First-principles data

| formula | space group | system | theory | remark | result |
|---|---|---|---|---|---|
| m-HfO2(001)/a-SiO2 heterostructure | - | Hf atom (bonded to 6 O at 2.05 to 2.25 Å; 2.2 Å from the defect's centre; 4.1 Å into the monoclinic HfO2 from the interface) at an O vacancy (charge +1; spin moment 1 μB; 5.9 Å into the monoclinic HfO2 from the interface) in a stack | HSE06 ΔSCF | atoms' shifts narrowly missed their lab check; one small model of the interface; the mean of any spin-split line; includes a move of the unpaired electrons, which photoemission may not show; the frozen core made Hf's shifts 21% too large in test molecules | Hf 4f core-level shift (CLS) referenced to the same atom in the defect-free cell -0.22 eV |
| baddeleyite-type HfO2 | - | H_i–La_Hf complex, charge 0, atom: Hf with 7 O at 2.05 to 2.18 Å, 2.7 Å from the defect | HSE06 ΔSCF on r²SCAN geometries | such values missed their lab check, which had only other elements; the frozen core may make Hf's shifts 10 to 20% too large | change in hafnium 4f binding energy from its perfect-crystal value 0.20 eV |
| orthorhombic Hf0.5Zr0.5O2(100)/amorphous SiO2 stack | - | Hf atom (bonded to 6 O at 2.02 to 2.34 Å; 2.1 Å from the defect's centre; 6.3 Å into the orthorhombic Hf0.5Zr0.5O2 from the interface) at an O vacancy (charge -2; 5.9 Å into the orthorhombic Hf0.5Zr0.5O2 from the interface) in a stack | r²SCAN ΔSCF on HSE06 geometries | atoms' shifts narrowly missed their lab check; one small model of the interface; the alloy is an ordered stand-in; the frozen core made Hf's shifts 21% too large in test molecules | Hf 4f core-level shift (CLS) referenced to the same atom in the defect-free cell -1.13 eV |
| amorphous HfO2 on an amorphous InGaZn4O7 substrate | - | Hf atom (bonded to 7 O at 1.96 to 2.43 Å; 1.9 Å from the defect's centre; 4.8 Å into the amorphous HfO2 from the interface) at an O vacancy (charge +2; 3.7 Å into the amorphous HfO2 from the interface) in a stack | HSE06 ΔSCF | atoms' shifts narrowly missed their lab check; one small model of the interface; includes a wider rearrangement of the stack; atoms move off their sites; the defect has rebonded away from its first site; the frozen core made Hf's shifts 21% too large in test molecules | Hf 4f core-level shift (CLS) referenced to the same atom in the defect-free cell 0.48 eV |
| α-Al2O3 | R-3c, no. 167 | Vac_O–Hf_Al complex, charge +1, atom: Hf with 5 O at 1.99 to 2.27 Å, part of the defect | HSE06 ΔSCF on r²SCAN geometries | such values missed their lab check, which had only other elements; the frozen core may make Hf's shifts 10 to 20% too large | Hf 4f core-level binding energy shift relative to substitutional Hf on the Al site in charge state +1 -0.22 eV |
| alpha-quartz SiO2 | P3221 | Hf on Si's site next to interstitial Cu, charge +1, atom: Hf with 4 O at 1.90 to 1.98 Å, part of the defect | PBEsol ΔSCF on r²SCAN geometries | such values missed their lab check, which had only other elements; the frozen core may make Hf's shifts 10 to 20% too large | Hf 4f core-level binding energy shift relative to substitutional Hf on the Si site in charge state 0 1.06 eV |
| amorphous HfO2 on amorphous In2O3 | - | Hf atom (bonded to 6 O at 2.00 to 2.20 Å; 3.0 Å from the defect's centre; 0.5 Å into the amorphous HfO2 from the interface) at an O vacancy with added N (charge +5; 0.4 Å into the amorphous In2O3 from the interface) in a stack | PBEsol ΔSCF on HSE06 geometries | atoms' shifts narrowly missed their lab check; one small model of the interface; includes a wider rearrangement of the stack; an unsure alignment; atoms move off their sites; the passivant doesn't stay bonded at the defect; a lower structure may be missing; the frozen core made Hf's shifts 21% too large in test molecules | Hf 4f core-level shift (CLS) referenced to the same atom in the defect-free cell 0.10 eV; initial-state component of the Hf 4f CLS vs. the same atom in the defect-free cell 0.11 eV; screening part of the defect-induced Hf 4f core-level shift (same atom, with vs. without the defect) -0.01 eV |